crystal  space group  case  method  remark  result
Sc3Hf4Co4Cu3Sn3Sb4  No. 44  -  r²SCAN  -  crystal density 8.88 g/cm^3; energy above the convex hull of competing phases 19 meV/atom; atomisation energy per atom 4.83 eV per atom
GdNi4Al(100) surface  No. 65  -  r²SCAN  -  work function φ 3.86 eV
GdGe17Si6O47F  No. 1  -  r²SCAN  the magnetic order is undecided  maximum local moment m_max 6.77 Bohr magnetons; magnetization 0.08 T; energy change from FM to the most stable non-FM ordering 0.0 meV per magnetic atom
xifengite (Fe5Si3)  -  (0001) surface plane  learned potential, on a structure that it relaxed and DFT didn't  -  ΔE_C* (MLFF energy and relaxation, not DFT-relaxed) 2.34 eV; ΔE_O* (MLFF energy and relaxation, not DFT-relaxed) -0.58 eV; adsorption energy of C relative to that of O from a machine-learned potential, on a structure relaxed with that potential rather than DFT 2.92 eV
BaZr4N6  No. 15  -  r²SCAN  -  mean atomic volume 15.6 Å³/atom
Cs4Na3CaSbTe3  No. 129  -  G0W0 from r2SCAN  -  calculated E_g^G₀W₀ 2.94 eV
RbSc4B6O2  No. 166  -  r2SCAN+rVV10  -  heat of formation -1.51 eV per atom
Ca2Y8Th2C15  No. 10  -  GGA-PBEsol  -  crystal density 5.51 g/cm^3; energy above the convex hull of competing phases 44 meV/atom; DOS(E_F) 0.40 per eV per atom